* Sc6AlN7 (R-3m): optB86b-vdW (remark: doubtful: it includes the strain energy of another functional's geometry) ΔHf -2.03 eV per atom
* MgHgPbSe3 (P-6): DFT (PBE) ΔHf -0.32 eV per atom
* TaVSe5 (P2/m): AM05 ΔHf -0.30 eV per atom
* Ga2NSb (P3m1): PET-MAD-S 1.6 (machine-learned potential) ΔHf -0.11 eV per atom
* Ag2InAlO4 (P-1), P-1 configuration: SevenNet-l3i5 (machine-learned potential) ΔHf -1.47 eV per atom
* PdAs6H12O4 (C2/m): SevenNet-0 (machine-learned potential) (remark: doubtful: it includes the strain energy of another functional's geometry) ΔHf -0.17 eV per atom
* Na7Cr5O12 (C2/m): PBE+U ΔHf -2.12 eV per atom
* NaKH2O2 (Pm): DFT (PBEsol) ΔHf -1.33 eV per atom
* PtPd2NiSi4 (Pm): DFT (LDA) (remark: doubtful: it includes the strain energy of another functional's geometry) ΔHf -0.62 eV per atom
* zincblende zinc sulfide (F-43m): DFT (PBE) (remark: doubtful: the k-mesh, or the interpolation on it, may be too coarse) ΔHf -0.83 eV per atom [experiment: formation enthalpy = -206 kJ/mol (zincblende, 298.15 K)]
* MnFe2Co3Ni6 (Pmm2): DFT (PBEsol) ΔHf -0.04 eV per atom
* HgCdSeTe (R3m): MACE-MPA-0 (machine-learned potential) ΔHf -0.21 eV per atom
* HfSi3O8 (C2/m): DFT (PBE) ΔHf -2.72 eV per atom
* CdMgS2 (P3m1): DFT (PBE) ΔHf -1.02 eV per atom
* Sc2GaAl2Sb5 (Cc): DFT (PBEsol) ΔHf -0.19 eV per atom
* Si3C2Ge (P3m1): r2SCAN+rVV10+SOC (remark: doubtful: it includes the strain energy of another functional's geometry) ΔHf 0.06 eV per atom
* FeCo2MnNi4 (P-4m2): MACE-MPA-0 (machine-learned potential) ΔHf -0.06 eV per atom
* Al5P2As2Sb (I-4m2): DFT (PBE) ΔHf -0.45 eV per atom
* Cd3HgS3Se (P3m1): DFT (PBE) ΔHf -0.50 eV per atom
* CO2 (C2221): DFT (PBE) ΔHf -0.77 eV per atom
* Be3HgO4 (Amm2): r2SCAN+rVV10 (remark: doubtful: it includes the strain energy of another functional's geometry) ΔHf -2.05 eV per atom
* Ni3In5Al (P3m1): MACE-MPA-0 (machine-learned potential) ΔHf -0.15 eV per atom
* CoAs (cobalt arsenide) (Cmc21): PET-OMat-S (machine-learned potential) ΔHf -0.26 eV per atom [experiment: CoAs (CoP type, Pnma): formation enthalpy = -13.6 kcal/mol (298 K)]
* InGa2AlAs4 (Pm): DFT (LDA) ΔHf -0.33 eV per atom